Computed values

| crystal | space group | system | theory | remark | result |
|---|---|---|---|---|---|
| fluorinated monoclinic ZrO2(-111), with 18.0 F per nm² | - | top Zr atom (originally bonded to 6 F; already out on the surface, 6.4 Å from its lattice site) carrying 3 HCOO (the surface has 3 F fewer), in a rebuilt form of the surface, 1.33 nm² cell | r2SCAN+rVV10 | includes a rearrangement of the surface; the surface has many rebuilt forms, and lower ones may exist; the surface is metastable, as it has a lower form | Zr Bader charge 2.82 e; Q<sub>Bader</sub>(ligands, total) -1.96 e; outward displacement of the Zr atom -1.10 angstrom; minimum bond length of the Zr atom to the surface 2.15 angstrom; number of unbroken bonds between the Zr atom and the surface 3 |
| (100) crystal plane of beta-phase ZrF<sub>4</sub>, as a surface | - | top Zr atom (originally bonded to 6 F) carrying 1 OH (the surface has 1 F fewer), 1.54 nm² cell | r2SCAN+rVV10 | - | Zr Bader charge 2.86 e; Q<sub>Bader</sub>(ligands, total) -0.64 e; outward displacement of the Zr atom 0.00 angstrom; minimum bond length of the Zr atom to the surface 2.04 angstrom; number of unbroken bonds between the Zr atom and the surface 4 |
| β-phase ZrF<sub>4</sub>(100) with a single added ZrF<sub>4</sub> unit | - | added Zr atom (originally bonded to 6 F) carrying 1 DME (DME = 1,2-dimethoxyethane), 1.54 nm² cell | r2SCAN+rVV10 | - | Zr Bader charge 2.86 e; Q<sub>Bader</sub>(ligands, total) 0.21 e; outward displacement of the Zr atom 0.05 angstrom; minimum bond length of the Zr atom to the surface 2.00 angstrom; number of unbroken bonds between the Zr atom and the surface 4 |
| ordered AlSb<sub>0.125</sub>As<sub>0.875</sub> | F-43m | zirconium substituting for aluminum (Zr<sub>Al</sub>), an ordered alloy, on the 16e site with 4 As neighbours at a mean 2.48 Å | DFT-r2SCAN | - | Bader charge of the Zr atom in charge state +1 1.82 e |